DFT (r2SCAN) gives C substituting for O (4-fold site) in Ca2Ga2O5 [Ima2] (1 in 20) a total spin moment per cell of 2 μB.

DFT (r2SCAN) predicts that tungsten on the indium site (W(In)) in IGZO [R3m, rhombohedral] (1 in 4) has a total spin moment per cell of 2.906 μB and a largest single-site spin moment (m_max) of 1.650 μB.